An O atom (bonded to 2 In and 2 Zn; 3.38 Å from the defect) at an O vacancy (charge +2; the missing O was bonded to 3 In and 1 Ga; nearest metals In at 2.0 Å, In at 2.2 Å, Ga at 2.4 Å, In at 2.8 Å and Zn at 3.6 Å) in amorphous InGaZnO4 of low density (4.75 g/cm³) was studied in LAK on r2SCAN geometries (remark: such values missed their lab check; a learned potential made the glass; includes a lasting rearrangement of the glass), where its ¹⁷O quadrupolar coupling constant C_Q equals 3.47 MHz.